First-principles data

With rev-vdW-DF2, we obtain for an adatom of Al on free-standing monolayer PdSe2 (pentagonal) (remark: depends on the cell's size; not checked against measurements) a binding energy of the free neutral atom to the sheet (positive if bound) of 3.41 eV.
With r2SCAN+rVV10, we obtain for an adatom of N on free-standing monolayer 2H-MoTe2 (remark: the same atoms are lower as another defect; not checked against measurements) a binding energy of the free neutral atom to the sheet (positive if bound) of 0.85 eV.
With r2SCAN+rVV10, we obtain for the in-layer H interstitial defect in free-standing ML 2H-MoS2 (remark: the same atoms are lower as another defect; not checked against measurements) a binding energy of the free neutral atom to the sheet (positive if bound) of 0.58 eV.
Calculations on oxygen ad-atom on a free-standing GaS sheet one layer thick with r2SCAN+rVV10 (remark: the same atoms are lower as another defect; not checked against measurements) yield a binding energy of the free neutral atom to the sheet (positive if bound) of 2.99 eV.
Calculations on single F adatom on a freestanding 1T-ZrSe2 monolayer with rev-vdW-DF2 (remark: depends on the cell's size; not checked against measurements) yield a binding energy of the free neutral atom to the sheet (positive if bound) of 3.62 eV.
With r2SCAN+rVV10, we obtain for an adatom of Ni on free-standing monolayer 1T-PtSe2 (remark: not checked against measurements) a binding energy of the free neutral atom to the sheet (positive if bound) of 2.71 eV.
With HSE06, we obtain for single Al adatom on a freestanding 1T-HfSe2 monolayer (remark: depends on the cell's size; not checked against measurements) a binding energy of the free neutral atom to the sheet (positive if bound) of 2.04 eV.
With HSE06, we obtain for interstitial N inside the layer in free-standing monolayer 2H-WS2 (remark: the same atoms are lower as another defect; not checked against measurements) a binding energy of the free neutral atom to the sheet (positive if bound) of 0.69 eV.